DFT results

compound & space group & system & method & volume [Å³ per atom] \\
\hline
Co3NiSi8 & C2/m & -1% biaxial strain in the (001) plane & MACE-MPA-0 (machine-learned potential) & 12.9 \\
scandium indium gallium nitride (Sc$_{2}$InGaN$_{4}$) & C2 & - & PET-OMAD-S (machine-learned potential) & 11.1 \\